Calculated properties

With HSE06, we obtain for LiSrAs in No. 194 (remark: doubtful: it includes the strain energy of another functional's geometry) a formation enthalpy of -1.16 eV/atom.
With RPA@r²SCAN, we obtain for CsNaSe in No. 187 a formation enthalpy of -1.26 eV/atom.
With r2SCAN, we obtain for BaRuIrAs₂ in No. 119 a formation enthalpy of -0.82 eV/atom.
Calculations on MgHfCoGa in No. 216 with RPA@r²SCAN yield a formation enthalpy of -0.19 eV/atom.
With HSE06+D3(BJ), we obtain for Zr₃SSe₅ in No. 156 a formation enthalpy of -1.60 eV/atom.
Calculations on RbTl₂TaO₄ in No. 8 with SevenNet-l3i5 (machine-learned potential) yield a formation enthalpy of -1.85 eV/atom.
Calculations on MgRuNi₂C in No. 123 with RPA@r²SCAN yield a formation enthalpy of -0.10 eV/atom.
With HSE06, we obtain for Hg₃MgSSe₃ in No. 6 a formation enthalpy of -0.57 eV/atom.
Calculations on BaAgZnGa₂ in No. 119 with r2SCAN yield a formation enthalpy of -0.35 eV/atom.
Calculations on TiRhCuSi2 in I-4m2 with PET-OMat-S (machine-learned potential) yield a formation enthalpy of -0.54 eV/atom.
Calculations on Sn₂P₂TeSe in No. 44 with LDA (remark: doubtful: it includes the strain energy of another functional's geometry) yield a formation enthalpy of 0.11 eV/atom.
With LDA, we obtain for Sn₃TeSe₅ in No. 156 (remark: doubtful: it includes the strain energy of another functional's geometry) a formation enthalpy of -0.27 eV/atom.
Calculations on Ga3AlAsSb3 in P3m1 with HSE06 yield a formation enthalpy of -0.27 eV/atom.
Calculations on Mg₂IrPtCu₄ in No. 139 with MS2 (remark: doubtful: it includes the strain energy of another functional's geometry) yield a formation enthalpy of -0.21 eV/atom.
With PET-OMat-S (machine-learned potential), we obtain for Li3Y6Al2In in Immm a formation enthalpy of -0.27 eV/atom.
Calculations on ZrRh₂Pd in No. 123 with r2SCAN yield a formation enthalpy of -0.74 eV/atom.
With PBEsol, we obtain for MgY₂Au in No. 123 a formation enthalpy of -0.49 eV/atom.
Calculations on Rb₂K₂SrCa₃Sb₄ in No. 42 with LDA (remark: doubtful: it includes the strain energy of another functional's geometry) yield a formation enthalpy of -0.81 eV/atom.
With LAK, we obtain for Cu₂SiS₂Se in No. 44 (remark: doubtful: it includes the strain energy of another functional's geometry) a formation enthalpy of -0.53 eV/atom.
With HSE06, we obtain for Cs2NaLuI6 in Fm-3m a formation enthalpy of -1.67 eV/atom.
With LDA, we obtain for IrBiSe in P213 a formation enthalpy of -0.29 eV/atom.
With AM05, we obtain for AgCd₂AlS₄ in No. 121 a formation enthalpy of -0.63 eV/atom.
Calculations on ZrNi₂Hg₃ in No. 191 with LDA yield a formation enthalpy of 0.16 eV/atom.
With optB86b-vdW, we obtain for MgPb3Sn2Se6 in P3m1 (remark: doubtful: it includes the strain energy of another functional's geometry) a formation enthalpy of -0.64 eV/atom.